{"compound": "SrPtSb", "space_group": "I41md", "method": "r2SCAN+rVV10", "wavelength (dip in reflectance) [nm]": 640, "reflectance (dip in reflectance) [%]": 41}
{"compound": "La2PdAg", "space_group": "Amm2, orthorhombic", "method": "r²SCAN", "wavelength (dip in reflectance) [nm]": 430, "reflectance (dip in reflectance) [%]": 39}
{"compound": "CaZr2Ir2", "space_group": "I4/mmm", "method": "r²SCAN", "wavelength (dip in reflectance) [nm]": 390, "reflectance (dip in reflectance) [%]": 37}
{"compound": "CaVRh2", "space_group": "P4/mmm", "method": "r²SCAN", "wavelength (dip in reflectance) [nm]": 700, "reflectance (dip in reflectance) [%]": 54}
{"compound": "Mg2Cu2Ge", "space_group": "C2/c", "method": "r²SCAN", "wavelength (dip in reflectance) [nm]": 610, "reflectance (dip in reflectance) [%]": 57}
{"compound": "Sr4Ca3Sn3N2", "space_group": "Cmmm, orthorhombic", "method": "r²SCAN", "wavelength (dip in reflectance) [nm]": 400, "reflectance (dip in reflectance) [%]": 36}
{"compound": "ZrCr2Al4", "space_group": "I4/mmm, tetragonal", "method": "r²SCAN", "wavelength (dip in reflectance) [nm]": 520, "reflectance (dip in reflectance) [%]": 43}
{"compound": "Ta2BC", "space_group": "Cmcm, orthorhombic", "method": "r²SCAN", "wavelength (dip in reflectance) [nm]": 720, "reflectance (dip in reflectance) [%]": 43}
{"compound": "YbAu2Si2", "space_group": "I4/mmm, tetragonal", "method": "r²SCAN", "wavelength (dip in reflectance) [nm]": 620, "reflectance (dip in reflectance) [%]": 41}
{"compound": "VMn2Ru", "space_group": "F-43m, cubic", "method": "r²SCAN", "wavelength (dip in reflectance) [nm]": 700, "reflectance (dip in reflectance) [%]": 51}
{"compound": "fluorite-type TbH2", "method": "r²SCAN", "wavelength (dip in reflectance) [nm]": 700, "reflectance (dip in reflectance) [%]": 1}
{"compound": "YGaGe", "space_group": "P3m1, trigonal", "method": "r²SCAN", "wavelength (dip in reflectance) [nm]": 540, "reflectance (dip in reflectance) [%]": 46}
{"compound": "SrRh2Zn", "space_group": "R-3m, rhombohedral", "method": "r²SCAN", "wavelength (dip in reflectance) [nm]": 440, "reflectance (dip in reflectance) [%]": 41}
{"compound": "BaNi2Bi2", "space_group": "I4/mmm, tetragonal", "method": "r²SCAN", "wavelength (dip in reflectance) [nm]": 480, "reflectance (dip in reflectance) [%]": 32}
{"compound": "Y2Pt2In", "space_group": "P4/mbm, tetragonal", "method": "r²SCAN", "wavelength (dip in reflectance) [nm]": 400, "reflectance (dip in reflectance) [%]": 43}
{"compound": "SrCaAg2Zn2", "space_group": "P-3m1, trigonal", "method": "r²SCAN", "wavelength (dip in reflectance) [nm]": 620, "reflectance (dip in reflectance) [%]": 67}
{"compound": "MgHf3Ir4", "space_group": "R-3m, rhombohedral", "method": "r²SCAN", "wavelength (dip in reflectance) [nm]": 490, "reflectance (dip in reflectance) [%]": 35}
{"compound": "PrZn3", "space_group": "Pnma, orthorhombic", "method": "r²SCAN", "wavelength (dip in reflectance) [nm]": 500, "reflectance (dip in reflectance) [%]": 53}
{"compound": "Mg4Pt7Ga6", "space_group": "Im-3m, cubic", "method": "r²SCAN", "wavelength (dip in reflectance) [nm]": 530, "reflectance (dip in reflectance) [%]": 47}
{"compound": "MgNiIrSn", "space_group": "F-43m, cubic", "method": "r²SCAN", "wavelength (dip in reflectance) [nm]": 480, "reflectance (dip in reflectance) [%]": 42}
{"compound": "MgRuPtGa", "space_group": "Pmmm, orthorhombic", "method": "r²SCAN", "wavelength (dip in reflectance) [nm]": 660, "reflectance (dip in reflectance) [%]": 49}
{"compound": "YSc3Zn8", "space_group": "P3m1, trigonal", "method": "r²SCAN", "wavelength (dip in reflectance) [nm]": 400, "reflectance (dip in reflectance) [%]": 38}
{"compound": "Zr2IrPt", "space_group": "Pmc21, orthorhombic", "method": "r²SCAN", "wavelength (dip in reflectance) [nm]": 670, "reflectance (dip in reflectance) [%]": 47}
{"compound": "HfTa5Nb6", "space_group": "Immm", "method": "r²SCAN", "wavelength (dip in reflectance) [nm]": 540, "reflectance (dip in reflectance) [%]": 42}
{"compound": "HfZrNiIr", "space_group": "F-43m", "method": "r²SCAN", "wavelength (dip in reflectance) [nm]": 500, "reflectance (dip in reflectance) [%]": 36}
{"compound": "Li3Hg", "space_group": "Fm-3m, cubic", "method": "r²SCAN", "wavelength (dip in reflectance) [nm]": 400, "reflectance (dip in reflectance) [%]": 36}
{"compound": "V3Mo2Pd", "space_group": "P4/mmm", "method": "r²SCAN", "wavelength (dip in reflectance) [nm]": 440, "reflectance (dip in reflectance) [%]": 56}
{"compound": "Y4GeSe3", "space_group": "Cmmm, orthorhombic", "method": "r²SCAN", "wavelength (dip in reflectance) [nm]": 720, "reflectance (dip in reflectance) [%]": 19}
{"compound": "BaMgAgAl2", "space_group": "Imm2", "method": "r²SCAN", "wavelength (dip in reflectance) [nm]": 410, "reflectance (dip in reflectance) [%]": 52}
{"compound": "TiVMn2", "space_group": "P4/mmm", "method": "r²SCAN", "wavelength (dip in reflectance) [nm]": 480, "reflectance (dip in reflectance) [%]": 47}
{"compound": "Cu3Si", "space_group": "Fm-3m", "method": "r²SCAN", "wavelength (dip in reflectance) [nm]": 710, "reflectance (dip in reflectance) [%]": 20}
{"compound": "ErNi2B2C", "space_group": "I4/mmm, tetragonal", "method": "r²SCAN", "wavelength (dip in reflectance) [nm]": 500, "reflectance (dip in reflectance) [%]": 47}